DFT results

formula, case, method, remark, result
amorphous In-Ga-Zn oxide (In:Ga:Zn = 1:1:2), "O atom (bonded to 1 Ga and 2 Zn; 3.17 Å from the defect) at an O vacancy holding two H (charge 0; as two H on metals; the missing O was bonded to 1 Ga and 2 Zn; nearest metals Ga at 1.9 Å, Zn at 1.9 Å, Zn at 2.1 Å, Zn at 3.1 Å and Ga at 3.3 Å)", LAK on r²SCAN geometries, such values missed their lab check; a learned potential made the glass, ¹⁷O quadrupole coupling constant (C_Q) 4.29 MHz
amorphous In-Ga-Zn-O (In:Ga:Zn = 2:1:2), "O atom (bonded to 2 In and 2 Zn at 2.04 to 2.13 Å), quenched, defect-free, sample ID 5", HSE06 on r²SCAN geometries, such values missed their lab check; a learned potential made the glass, ¹⁷O quadrupole coupling constant (C_Q) -2.62 MHz
amorphous In-Zn-O with In:Zn = 1:2, "O atom (bonded to 2 In and 2 Zn at 1.97 to 2.25 Å) (the higher in coupling of 2 such), quenched, defect-free, sample ID 4", r²SCAN, such values missed their lab check; a learned potential made the glass, ¹⁷O quadrupole coupling constant (C_Q) -3.17 MHz; quadrupolar asymmetry parameter η_Q 0.70
amorphous In-Ga-Zn-O (In:Ga:Zn = 2:3:1), "O atom (bonded to 3 Ga at 1.86 to 1.90 Å), quenched, defect-free, sample ID 8", HSE06 on r²SCAN geometries, such values missed their lab check; a learned potential made the glass, ¹⁷O quadrupole coupling constant (C_Q) 6.15 MHz
amorphous In-Ga-Zn oxide (In:Ga:Zn = 3:2:1), "O atom (bonded to 1 In, 1 Ga and 2 Zn; 2.44 Å from the defect) at an O vacancy (charge +2; the missing O was bonded to 1 In and 2 Ga; nearest metals In at 2.3 Å, Ga at 2.3 Å, Ga at 2.4 Å, In at 2.9 Å and In at 3.4 Å)", HSE06 on r²SCAN geometries, such values missed their lab check; a learned potential made the glass; includes a lasting rearrangement of the glass, ¹⁷O quadrupole coupling constant (C_Q) -4.01 MHz
amorphous In-Ga oxide (In:Ga = 2:1), "O atom (bonded to 3 In and 1 Ga; 3.58 Å from the defect) at an O vacancy (charge +2; the missing O was bonded to 1 In and 2 Ga; nearest metals Ga at 2.1 Å, Ga at 2.2 Å, In at 2.3 Å, Ga at 3.2 Å and In at 3.5 Å)", LAK on r²SCAN geometries, such values missed their lab check; a learned potential made the glass, ¹⁷O quadrupole coupling constant (C_Q) -3.33 MHz
amorphous Ga-Zn-O with Ga:Zn = 1:5, "O atom (bonded to 1 Ga and 3 Zn; 3.41 Å from the defect) at an O vacancy (charge 0; the missing O was bonded to 2 Ga and 1 Zn; nearest metals Ga at 1.6 Å, Ga at 1.8 Å, Zn at 2.5 Å, Zn at 3.0 Å and Zn at 3.4 Å)", LAK on r²SCAN geometries, such values missed their lab check; a learned potential made the glass, ¹⁷O quadrupole coupling constant (C_Q) 2.66 MHz
amorphous Ga-Zn oxide (Ga:Zn = 1:2), "O atom (bonded to 1 Ga and 2 Zn; 3.05 Å from the defect) at an O vacancy holding one H (charge -1; as H on metal; the missing O was bonded to 1 Ga and 2 Zn; nearest metals Zn at 1.4 Å, Ga at 1.6 Å, Zn at 2.3 Å, Zn at 3.2 Å and Zn at 3.3 Å)", HSE06 on r²SCAN geometries, "such values missed their lab check; a learned potential made the glass; metals trap two of the electrons, and in HSE06 such forms are almost never as stable as charge +1", ¹⁷O quadrupole coupling constant (C_Q) 5.03 MHz
amorphous Ga2O3, "O atom (bonded to 3 Ga at 1.79 to 1.94 Å), defect-free, quenched sample 8", r²SCAN, such values missed their lab check; a learned potential made the glass, ¹⁷O quadrupole coupling constant (C_Q) 4.77 MHz; quadrupolar asymmetry parameter η_Q 0.35
amorphous In-Ga-O with In:Ga = 1:2, "O atom (bonded to 1 In and 3 Ga; 2.75 Å from the defect) at an O vacancy holding two H (charge +2; as one H on metal and a hydroxyl; the missing O was bonded to 1 In and 2 Ga; nearest metals Ga at 1.9 Å, In at 2.2 Å, Ga at 2.5 Å, Ga at 2.8 Å and Ga at 3.6 Å)", r²SCAN, such values missed their lab check; a learned potential made the glass, ¹⁷O quadrupole coupling constant (C_Q) 2.07 MHz; quadrupolar asymmetry parameter η_Q 0.37
amorphous In-Ga-O with In:Ga = 3:1, "O atom (bonded to 1 In and 2 Ga; 2.84 Å from the defect) at an O vacancy with one H 3.6 Å away (charge -1; as H on metal; the missing O was bonded to 3 In and 1 Ga; the metals nearest to the vacant site are Ga at 1.3 Å, In at 1.7 Å, In at 2.6 Å, In at 2.6 Å and In at 3.7 Å)", r²SCAN, "such values missed their lab check; a learned potential made the glass; metals trap two of the electrons, and in HSE06 such forms are almost never as stable as charge +1", ¹⁷O quadrupole coupling constant (C_Q) 5.70 MHz; quadrupolar asymmetry parameter η_Q 0.82
amorphous Ga-Zn-O with Ga:Zn = 1:1, "O atom (bonded to 1 Ga and 3 Zn; 3.91 Å from the defect) at an O vacancy holding one H (charge -1; as H on metal; the missing O was bonded to 2 Ga and 1 Zn; nearest metals Ga at 1.4 Å, Ga at 2.0 Å, Zn at 2.0 Å, Ga at 3.3 Å and Ga at 3.5 Å)", r²SCAN, such values missed their lab check; a learned potential made the glass; metals trap two of the electrons; includes a lasting rearrangement of the glass, ¹⁷O quadrupole coupling constant (C_Q) -2.99 MHz; quadrupolar asymmetry parameter η_Q 0.39
amorphous In2O3, "O atom (bonded to 3 In at 2.06 to 2.10 Å), quenched, defect-free, sample ID 5", r²SCAN, such values missed their lab check; a learned potential made the glass, ¹⁷O quadrupole coupling constant (C_Q) 5.21 MHz; quadrupolar asymmetry parameter η_Q 0.24
amorphous In-Ga-Zn-O (In:Ga:Zn = 2:1:3), "O atom (bonded to 3 In and 1 Zn; 3.75 Å from the defect) at an O vacancy (charge +2; the missing O was bonded to 2 In and 2 Zn; nearest metals Zn at 2.1 Å, In at 2.3 Å, In at 2.3 Å, Zn at 2.4 Å and Zn at 3.5 Å)", LAK on r²SCAN geometries, such values missed their lab check; a learned potential made the glass, ¹⁷O quadrupole coupling constant (C_Q) -2.29 MHz
amorphous In-Zn-O with In:Zn = 1:3, "O atom (bonded to 2 In and 2 Zn; 3.30 Å from the defect) at an O vacancy (charge +2; the missing O was bonded to 1 In and 3 Zn; nearest metals Zn at 2.1 Å, Zn at 2.1 Å, In at 2.5 Å, Zn at 2.8 Å and In at 3.3 Å)", HSE06 on r²SCAN geometries, such values missed their lab check; a learned potential made the glass, ¹⁷O quadrupole coupling constant (C_Q) -2.54 MHz
amorphous Ga-Zn oxide (Ga:Zn = 5:1), "O atom (bonded to 3 Ga; 2.48 Å from the defect) at interstitial H (charge -1; as H on metal; nearest metals Zn at 1.6 Å, Ga at 1.8 Å, Ga at 2.7 Å, Ga at 2.8 Å and Ga at 2.8 Å)", LAK on r²SCAN geometries, such values missed their lab check; a learned potential made the glass; usually not the lowest form at this charge, ¹⁷O quadrupole coupling constant (C_Q) 6.24 MHz
amorphous In-Ga-Zn-O (In:Ga:Zn = 5:1:6), "O atom (bonded to 1 Ga and 3 Zn; 3.06 Å from the defect) at an O vacancy with one H 2.7 Å away (charge -1; as H on metal; the missing O was bonded to 1 In, 1 Ga and 1 Zn; the metals nearest to the vacant site are Ga at 1.6 Å, Zn at 1.7 Å, In at 2.3 Å, Zn at 3.2 Å and Zn at 3.7 Å)", HSE06 on r²SCAN geometries, "such values missed their lab check; a learned potential made the glass; it may ionize in a larger cell; metals trap two of the electrons, and in HSE06 such forms are almost never as stable as charge +1", ¹⁷O quadrupole coupling constant (C_Q) -1.79 MHz
amorphous In-Ga-Zn-O (In:Ga:Zn = 10:1:1), "O atom (bonded to 2 In, 1 Ga and 1 Zn at 1.87 to 2.55 Å), quenched, defect-free, sample ID 7", r²SCAN, such values missed their lab check; a learned potential made the glass, ¹⁷O quadrupole coupling constant (C_Q) -1.62 MHz; quadrupolar asymmetry parameter η_Q 0.33
amorphous In-Zn-O with In:Zn = 2:1, "O atom (bonded to 3 In; 2.79 Å from the defect) at an O vacancy holding one H (charge +1; as H on metal; the missing O was bonded to 3 In and 1 Zn; nearest metals In at 2.1 Å, Zn at 2.4 Å, In at 2.6 Å, In at 2.7 Å and In at 3.0 Å)", LAK on r²SCAN geometries, such values missed their lab check; a learned potential made the glass; includes a lasting rearrangement of the glass, ¹⁷O quadrupole coupling constant (C_Q) 3.74 MHz
amorphous In-Ga-Zn-O (In:Ga:Zn = 4:1:1), "O atom (bonded to 3 In and 1 Ga; 2.84 Å from the defect) at an O vacancy holding one H (charge -1; as H on metal; the missing O was bonded to 3 In; nearest metals In at 1.4 Å, In at 2.2 Å, In at 2.6 Å, In at 3.6 Å and Ga at 3.8 Å)", LAK on r²SCAN geometries, "such values missed their lab check; a learned potential made the glass; metals trap two of the electrons, and in HSE06 such forms are almost never as stable as charge +1; includes a lasting rearrangement of the glass", ¹⁷O quadrupole coupling constant (C_Q) 2.12 MHz
amorphous In-Ga-Zn-O (In:Ga:Zn = 1:3:2), "O atom (neighbours Ga at 1.88 Å (which has 4 O), Zn at 1.99 Å (4 O), Zn at 2.08 Å (5 O), Zn at 2.20 Å (4 O); 2.79 Å from the defect) at an O vacancy (charge 0; the missing O was bonded to 2 In and 2 Zn; nearest metals Zn at 1.4 Å, In at 1.8 Å, Zn at 2.3 Å, In at 3.1 Å and Zn at 3.2 Å)", r²SCAN, such values missed their lab check; a learned potential made the glass, ¹⁷O quadrupole coupling constant (C_Q) 3.70 MHz; quadrupolar asymmetry parameter η_Q 0.63
amorphous InGaZnO4 cooled from the melt at 3 K/ps, "O atom (bonded to 2 In and 1 Zn; 2.94 Å from the defect) at an O vacancy with one H 2.4 Å away (charge -1; as H on metal; the missing O was bonded to 2 Ga and 1 Zn; the metals nearest to the vacant site are Zn at 1.4 Å, Ga at 1.4 Å, Ga at 2.0 Å, Zn at 3.4 Å and Zn at 3.7 Å)", r²SCAN, "such values missed their lab check; a learned potential made the glass; it may ionize in a larger cell; metals trap two of the electrons, and in HSE06 such forms are almost never as stable as charge +1", ¹⁷O quadrupole coupling constant (C_Q) 5.99 MHz; quadrupolar asymmetry parameter η_Q 0.32
amorphous In-Ga-O with In:Ga = 1:5, "O atom (bonded to 3 Ga at 1.83 to 1.91 Å) (the lower in coupling of 2 such), quenched, defect-free, sample ID 7", r²SCAN, such values missed their lab check; a learned potential made the glass, ¹⁷O quadrupole coupling constant (C_Q) 4.59 MHz; quadrupolar asymmetry parameter η_Q 0.52
amorphous In-Ga-Zn-O (In:Ga:Zn = 1:3:6), "O atom (bonded to 1 In and 3 Zn at 1.94 to 2.29 Å), quenched, defect-free, sample ID 7", HSE06 on r²SCAN geometries, such values missed their lab check; a learned potential made the glass, ¹⁷O quadrupole coupling constant (C_Q) 2.99 MHz
amorphous In-Zn oxide (In:Zn = 5:1), "O atom (bonded to 4 In; 3.16 Å from the defect) at an O vacancy holding one H (charge -1; as H on metal; the missing O was bonded to 3 In; nearest metals In at 1.7 Å, In at 2.0 Å, In at 2.3 Å, In at 2.9 Å and Zn at 3.4 Å)", HSE06 on r²SCAN geometries, "such values missed their lab check; a learned potential made the glass; the structure isn't a minimum in HSE06; it may ionize in a larger cell; metals trap two of the electrons, and in HSE06 such forms are almost never as stable as charge +1", ¹⁷O quadrupole coupling constant (C_Q) -3.02 MHz
amorphous In-Ga-Zn oxide (In:Ga:Zn = 5:1:3), "O atom (bonded to 1 In, 1 Ga and 1 Zn at 1.79 to 2.20 Å), defect-free, quenched sample 5", r²SCAN, such values missed their lab check; a learned potential made the glass, ¹⁷O quadrupole coupling constant (C_Q) -4.99 MHz; quadrupolar asymmetry parameter η_Q 0.85
amorphous In-Ga-Zn-O (In:Ga:Zn = 3:1:1), "O atom (bonded to 1 In, 1 Ga and 1 Zn; 1.65 Å from the defect) at interstitial H (charge +1; as a hydroxyl; nearest metals Zn at 2.2 Å, In at 2.4 Å, In at 2.6 Å, Ga at 2.6 Å and In at 2.9 Å)", r²SCAN, such values missed their lab check; a learned potential made the glass, ¹⁷O quadrupole coupling constant (C_Q) -4.41 MHz; quadrupolar asymmetry parameter η_Q 0.77
amorphous In-Zn-O with In:Zn = 1:1, "O atom (bonded to 2 In and 1 Zn at 1.92 to 2.25 Å), quenched, defect-free, sample ID 7", HSE06 on r²SCAN geometries, "such values missed their lab check; a learned potential made the glass; the sign means little, as η is near 1", ¹⁷O quadrupole coupling constant (C_Q) -4.56 MHz
amorphous In-Ga-Zn-O (In:Ga:Zn = 1:2:1), "O atom (bonded to 1 In, 2 Ga and 1 Zn; 3.22 Å from the defect) at interstitial H (charge -1; as a hydroxyl; nearest metals Ga at 2.4 Å, Ga at 2.4 Å, In at 2.8 Å, Ga at 2.9 Å and Ga at 3.0 Å)", r²SCAN, "such values missed their lab check; a learned potential made the glass; it may ionize in a larger cell; metals trap two of the electrons, and in HSE06 such forms are almost never as stable as charge +1; includes a lasting rearrangement of the glass", ¹⁷O quadrupole coupling constant (C_Q) 2.15 MHz; quadrupolar asymmetry parameter η_Q 0.76
amorphous In-Ga-Zn-O (In:Ga:Zn = 1:4:1), "O atom (bonded to 2 Ga and 1 Zn at 1.83 to 2.03 Å), quenched, defect-free, sample ID 7", HSE06 on r²SCAN geometries, such values missed their lab check; a learned potential made the glass, ¹⁷O quadrupole coupling constant (C_Q) 5.22 MHz
amorphous Ga-Zn-O with Ga:Zn = 2:1, "O atom (bonded to 2 Ga and 1 Zn; 3.00 Å from the defect) at an O vacancy holding one H (charge +1; as H on metal; the missing O was bonded to 2 Ga and 2 Zn; nearest metals Ga at 1.7 Å, Ga at 2.2 Å, Zn at 2.5 Å, Zn at 2.5 Å and Zn at 2.9 Å)", HSE06 on r²SCAN geometries, such values missed their lab check; a learned potential made the glass, ¹⁷O quadrupole coupling constant (C_Q) 4.23 MHz